Computed values

- Cl8 Cs1 K1 Ni2 (R-3): r2SCAN+U+rVV10 in-plane (ab) electron effective mass 14 m₀, effective mass of electrons along the crystallographic c axis 34 m₀
- Cl4 Hg1 K1 Rb1 (P2_1/m): r2SCAN+rVV10 electron m* (∥ b) 0.61 m₀, conduction-band effective mass at 7° from the c axis 0.71 m₀, CB effective mass me* at 7° from the a* direction 0.83 m₀